Ge5 Mo3 Si3 V1 (Pm), Vac_Si (q = 0) center (next to 2 Ge, 2 Mo and 2 V), 24-atom supercell, elemental reference states by SevenNet-l3i5 (machine-learned potential) → defect formation enthalpy ΔH_f 1.83 eV
Sr4Te3 (R-3m), neutral Sr vacancy (6-fold site), 28-atom cell, Sr-rich by DFT (LDA) (remark: doubtful: it includes the strain energy of another functional's geometry) → defect formation enthalpy ΔH_f 3.21 eV
Mo15 Nb1 (Pm3̄m), Nb_Mo (q = 0) center (site 1 of 4), niobium-rich, 32 atoms/cell by DFT-r2SCAN → defect formation enthalpy ΔH_f -0.45 eV
C5 Hf4 Mo1 (R3̄m), V_Hf (q = 0) center (site 2 of 2), 30-atom supercell, elemental reference states by TM (remark: doubtful: it includes the strain energy of another functional's geometry) → defect formation enthalpy ΔH_f 9.84 eV